Simulation summary

When Si on the C site in β-carborundum (polytype 3C, defect charge +1, total spin 1/2, point group close to Cs) is calculated with DD-PBE0 on HSE06 geometries, the N↑ − N↓ summed over all C atoms is 0.52 electrons and the N↑ − N↓ summed over all Si atoms is 0.48 electrons.
When a Zr substitutional in cubic diamond (carbon) (+1 charge state, S = 1/2, symmetry close to Cs) is calculated with DD-PBE0 on HSE06 geometries, the N↑ − N↓ summed over all C atoms is 0.83 electrons and the N↑ − N↓ summed over all Zr atoms is 0.17 electrons.
We ran DD-PBE0 on HSE06 geometries on a defect pair of O-site C and Zr-site Nb in monoclinic zirconium(IV) oxide (#14) (-2 charge state, spin-1/2, at the O site with 4 Zr neighbors at an average distance of 2.21 Å, near-C1 symmetry) and found that its N↑ − N↓ summed over all C atoms is 0.00 electrons, its N↑ − N↓ summed over all Nb atoms is 0.71 electrons, its N↑ − N↓ summed over all O atoms is 0.18 electrons and its N↑ − N↓ summed over all Zr atoms is 0.11 electrons.